DFT results

NiP4O11 [P2_1/c] was studied in r2SCAN+U and HSE06, where its highest polar LO phonon frequency equals 1407 cm^-1. Within r2SCAN with spin–orbit coupling, p-type transport in albite (NaAlSi3O8) (remark: The holes are so heavy that they may hop rather than move in bands, which the calculation assumes) is found to have a max. power factor/τ (T = 300 K) of 8.5 ×10¹⁰ W/(m K² s), a max. power factor/τ (T = 600 K) of 10 ×10¹⁰ W/(m K² s) and a max. power factor/τ (T = 900 K) of 9.9 ×10¹⁰ W/(m K² s). Within HSE06 with spin–orbit coupling, electrons in the conduction band of ZnTaO3 [P-1] is found to have a Seebeck coefficient S at T = 600 K and doping concentration 1e+18 cm⁻³ of -604 μV K⁻¹, a Seebeck coefficient S at T = 600 K and doping concentration 1e+19 cm⁻³ of -407 μV K⁻¹, a Seebeck coefficient S at T = 600 K and doping concentration 1e+20 cm⁻³ of -222 μV K⁻¹ and a Seebeck coefficient S at T = 600 K and doping concentration 1e+21 cm⁻³ of -84 μV K⁻¹. P-type transport in SrTiGeO5 [P2_1/c] was studied in HSE06 with spin–orbit coupling, where its max. power factor/τ (T = 300 K) equals 19 ×10¹⁰ W/(m K² s), its max. power factor/τ (T = 600 K) equals 29 ×10¹⁰ W/(m K² s) and its max. power factor/τ (T = 900 K) equals 29 ×10¹⁰ W/(m K² s). Within r2SCAN, SmOF [Pnma] is found to have a r.m.s. amplitude of vibration of samarium parallel to the a axis at 298 K of 0.071 Å, a root-mean-square displacement of samarium atoms along b at 298 K of 0.071 Å, a root mean square atomic displacement (Sm, ∥ c, 298 K) of 0.067 Å, a r.m.s. amplitude of vibration of oxygen parallel to the a axis at 298 K of 0.085 Å, a root-mean-square displacement of oxygen atoms along b at 298 K of 0.076 Å and a root mean square atomic displacement (O, ∥ c, 298 K) of 0.079 Å. Cd4Te2SeS [I-42m] was studied in r2SCAN and r2SCAN+rVV10, where its ordinary refractive index equals 2.627 and its refractive index nc (E ∥ c) equals 2.622. Ba3AlSb3 [Cmce] was studied in r2SCAN+rVV10, where its r.m.s. amplitude of vibration of antimony parallel to the a axis at 298 K equals 0.112 Å, its root-mean-square displacement of antimony atoms along b at 298 K equals 0.118 Å and its root mean square atomic displacement (Sb, ∥ c, 298 K) equals 0.112 Å. ZnInGaS4 [I-4] (at 600 kelvin) was studied in r2SCAN, where its force from third-order IFCs as % of that from second-order IFCs at classical thermal displacements equals 26, its % of heat-carrying phonon scattering from 4ph processes equals 18 and its percentage contribution of tunneling to thermal conductivity equals 2. MnCrF5 [C2/c] was studied in r2SCAN+U, where its centroid of the Mn-projected phonon DOS equals 193 cm^-1, its centroid of the Cr-projected phonon DOS equals 347 cm^-1 and its centroid of the F-projected phonon DOS equals 292 cm^-1. Within r2SCAN, AgAuF6 [R-3] is found to have a mean on-site interatomic force constant (IFC) for Ag of 131 N/m, a mean on-site interatomic force constant (IFC) for Au of 791 N/m and a mean on-site interatomic force constant (IFC) for F of 114 N/m. P-type transport in K2Zr(IO3)6 [R-3] was studied in r2SCAN with spin–orbit coupling, where its Seebeck coefficient S at T = 900 K and doping concentration 1e+18 cm⁻³ equals 768 μV K⁻¹, its Seebeck coefficient S at T = 900 K and doping concentration 1e+19 cm⁻³ equals 570 μV K⁻¹, its Seebeck coefficient S at T = 900 K and doping concentration 1e+20 cm⁻³ equals 372 μV K⁻¹ and its Seebeck coefficient S at T = 900 K and doping concentration 1e+21 cm⁻³ equals 177 μV K⁻¹. Ca2SiO4 [P2_1/c] (at 300 kelvin) was studied in r2SCAN, where its lattice thermal conductivity equals 3.9 W/mK, its isotopically pure κph equals 3.9 W/mK, its κph with boundary scattering for 100 nm grains equals 3.0 W/mK, its thermal diffusivity of the lattice equals 1.7 mm²/s, its volumetric heat capacity at constant volume equals 2.23 MJ/(m³ K) and its heat-capacity-weighted anharmonic phonon linewidth as a percentage of frequency equals 2.0.